Simulation summary

We ran BEEF-vdW on rev-vdW-DF2 geometries on an ordered monolayer of C6H6O (R-OH → RO* + H*, R = phenyl, H* on a surface anion) on bare wurtzite ZnO(10-10) (grafting density 3.98 molecules/nm², 2 per simulation cell) (remark: this kind of calculation missed its lab check; such changes were mostly too negative) and found that its change in work function on coating (the step in the vacuum level, with no band bending) is 0.01 eV.
We ran rev-vdW-DF2 on an ordered monolayer of the phosphonic acid C12H24F3O3P (R-PO(OH)2 → RPO3H* + ½ H2, R = 12,12,12-trifluorododecyl) on bare Al(111) (3.63 molecules per nm², 1 per cell) (remark: this kind of calculation missed its lab check; such changes were mostly too negative; a thicker slab binds a little more weakly) and found that its change in work function on coating is -0.87 eV.
When an ordered monolayer of the alcohol C4H10O (R-OH → RO* + H*, R = butyl, H* on a surface anion) on bare rutile TiO2(110) (grafting density 2.61 molecules/nm², 1 per simulation cell) is calculated with BEEF-vdW on rev-vdW-DF2 geometries (remark: this kind of calculation missed its lab check; sensitive to the slab's thickness; such changes were mostly too negative), the change in work function on coating (the step in the vacuum level, with no band bending) is -1.35 eV.
When an ordered monolayer of the phosphonic acid C12H24F3O3P (R-PO(OH)2 → RPO3H* + ½ H2, R = 12,12,12-trifluorododecyl) on pristine Cu(100) (grafting density 4.51 molecules/nm², 2 per simulation cell) is calculated with rev-vdW-DF2 (remark: this kind of calculation missed its lab check; such changes were mostly too negative), the change in work function on coating is 0.68 eV.
When an ordered monolayer of the phosphonic acid C12H11O3P (R-PO(OH)2 → RPO3H* + ½ H2, R = biphenyl-4-yl) on pristine Ag(111) (grafting density 3.97 molecules/nm², 2 per simulation cell) is calculated with rev-vdW-DF2 (remark: this kind of calculation missed its lab check; such changes were mostly too negative), the change in work function on coating is -0.66 eV.
We ran rev-vdW-DF2 on an ordered monolayer of the alkyne C12H5F17 (R-C≡CH → RCC* + ½ H2, R = 1H,1H,2H,2H-perfluorodecyl) on bare Ta(110) (3.26 molecules per nm², 1 per cell) (remark: this kind of calculation missed its lab check; such changes were mostly too negative) and found that its change in work function on coating is 0.53 eV.
When an ordered monolayer of the phosphonic acid C12H11O3P (R-PO(OH)2 → RPO3H* + ½ H2, R = biphenyl-4-yl) on pristine Au(111) (grafting density 3.43 molecules/nm², 1 per simulation cell) is calculated with rev-vdW-DF2 (remark: this kind of calculation missed its lab check; such changes were mostly too negative; without the herringbone reconstruction), the change in work function on coating is -0.87 eV.
When an ordered monolayer of the phosphonic acid C6H2F5O3P (R-PO(OH)2 → RPO3H* + ½ H2, R = pentafluorophenyl) on bare (110) surface of NiAl (grafting density 4.33 molecules/nm², 2 per simulation cell) is calculated with r2SCAN+rVV10 on rev-vdW-DF2 geometries (remark: this kind of calculation missed its lab check; such changes were mostly too negative), the change in work function on coating is -0.59 eV.
We ran rev-vdW-DF2 on an ordered monolayer of the alcohol C18H38O (R-OH → RO* + H*, R = octadecyl, H* on a surface anion) on bare rutile SnO2(110) (grafting density 2.33 molecules/nm², 1 per simulation cell) (remark: this kind of calculation missed its lab check; sensitive to the slab's thickness; such changes were mostly too negative) and found that its change in work function on coating (the step in the vacuum level, with no band bending) is -1.24 eV.